Computed values

Q: What does MS0 give for TiRhAl$_{5}$ [P4/mmm, No. 123]?
A: The density of states within about 0.4 eV of the Fermi energy is 0.366 states/eV per atom.